Simulation summary

r2SCAN+rVV10 run on a shorted capacitor of polar (Pca21) Hf0.5Zr0.5O2 (001) between N-ended ZrN(111) electrodes, 8 cation planes thick, ordered alloy, rock-salt ZrN strained to fit the film, abrupt single-domain model, polarization counted from cubic fluorite (remark: not checked against measurements; the electrode is strained by up to 6.7%; an electrode reconstructed) finished: normalized out-of-plane polarization P/P_bulk in the middle of the film = 109 %
r2SCAN+rVV10 run on shorted capacitor of wurtzite Al0.67Sc0.33N (0001) on Al(111) and under Ru(0001), 8 cation planes thick, ordered alloy with zigzag chains of the rarer cation, fcc Al and hcp Ru strained to fit the film, abrupt single-domain model, polarized toward the top interface (remark: not checked against measurements; an electrode reconstructed) finished: normalized out-of-plane polarization P/P_bulk in the middle of the film = 105 %
r2SCAN+rVV10 run on slab of Pca2_1 Hf0.5Zr0.5O2(111) in contact on both sides with the (111) surface of short-circuited iridium electrodes, 6 cation planes thick, ordered alloy, fcc Ir strained to fit the film, abrupt single-domain model, polarization counted from cubic fluorite, with 1/2 O removed and 1/2 N added for each outermost cation at its top interface, polarized toward the top interface (remark: not checked against measurements) finished: normalized out-of-plane polarization P/P_bulk in the middle of the film = 90 %
r2SCAN+rVV10 run on w-Al0.67Sc0.33N(0001) capacitor (Pt(111) electrodes, shorted, V = 0), 8 cation planes thick, ordered alloy with zigzag chains of the rarer cation, fcc Pt strained to fit the film, single domain, with In in place of all the outermost cations at its top interface, polarized toward the top interface (remark: not checked against measurements; a band edge is near the Fermi level in r2SCAN+rVV10, so carriers may spill into the film) finished: normalized out-of-plane polarization P/P_bulk in the middle of the film = 106 %
r2SCAN+rVV10 run on ferroelectric o-phase (Pca21) ZrO2 (001) layer between two grounded Mo (110) contacts, 8 cation planes thick, bcc Mo strained to fit the film, abrupt single-domain model, polarization counted from cubic fluorite, with 1/2 F added for each outermost cation at its top interface, polarized away from the top interface (remark: not checked against measurements) finished: normalized out-of-plane polarization P/P_bulk in the middle of the film = 97 %
r2SCAN+rVV10 run on wurtzite Al0.67Sc0.33N(0001) capacitor with shorted VN(001) electrodes, 8 cation planes thick, ordered alloy with zigzag chains of the rarer cation, rock-salt VN strained to fit the film, abrupt single-domain model (remark: not checked against measurements) finished: normalized out-of-plane polarization P/P_bulk in the middle of the film = 94 %
r2SCAN+rVV10 run on ferroelectric o-phase (Pca21) Hf0.5Zr0.5O2 (001) layer between two grounded W (110) contacts, 8 cation planes thick, ordered alloy, bcc W strained to fit the film, abrupt single-domain model, polarization counted from cubic fluorite, with Ta in place of the metal of the electrode's first plane at its top interface, polarized away from the top interface (remark: not checked against measurements) finished: normalized out-of-plane polarization P/P_bulk in the middle of the film = 110 %
r2SCAN+rVV10 run on a shorted capacitor of polar (Pca21) HfO2 (001) between W(110) electrodes, 8 cation planes thick, bcc W strained to fit the film, abrupt single-domain model, polarization counted from cubic fluorite, with 1/2 O removed for each outermost cation at its top interface, polarized away from the top interface (remark: not checked against measurements) finished: normalized out-of-plane polarization P/P_bulk in the middle of the film = 107 %
r2SCAN+rVV10 run on (0001)-oriented wurtzite-type Zn0.67Mg0.33O between Zr(0001) electrodes at zero bias, 8 cation planes thick, ordered alloy with zigzag chains of the rarer cation, hcp Zr strained to fit the film, single domain (remark: not checked against measurements; an interface reacted; carriers spilled into the film in r2SCAN+rVV10, so barriers and fields reflect a pinned band edge, not the interface) finished: normalized out-of-plane polarization P/P_bulk in the middle of the film = 103 %
r2SCAN+rVV10 run on a shorted capacitor of polar (Pca21) Hf0.5Zr0.5O2 (001) between Mo(110) electrodes, 8 cation planes thick, ordered alloy, bcc Mo strained to fit the film, abrupt single-domain model, polarization counted from cubic fluorite, with Nb in place of the metal of the electrode's first plane at its top interface, polarized away from the top interface (remark: not checked against measurements) finished: normalized out-of-plane polarization P/P_bulk in the middle of the film = 108 %